Q: What does DFT (r2SCAN) give for La8CuZn2 (C2/m) (remark: metallic, and in good metals electrons carry most of the heat)?
A: The B/G is 2.64, the longitudinal wave velocity is 2.84 km s⁻¹, the vt is 1.43 km s⁻¹, the mean sound velocity vm is 1.60 km s⁻¹, the Debye temperature is 153 K and the minimum lattice thermal conductivity is 0.33 W/m-K.

Task: estimate the DFT (r2SCAN) result for Y4ZnGa3 (Imm2) (remark: metallic, and in good metals electrons carry most of the heat).
Answer: B/G 1.62, longitudinal wave velocity 4.81 km s⁻¹, vt 2.80 km s⁻¹, mean sound velocity vm 3.11 km s⁻¹, Debye temperature 321 K and minimum lattice thermal conductivity 0.70 W/m-K